An O atom (bonded to 1 In and 2 Ga at 1.82 to 2.12 Å) in a-InGaZnO4 model prepared by cooling at 270 K/ps (undefected host, quenched structure no. 2) was studied in HSE06 on r2SCAN geometries (remark: such values missed their lab check; a learned potential made the glass), where its NQCC C_Q for ¹⁷O equals 4.85 MHz.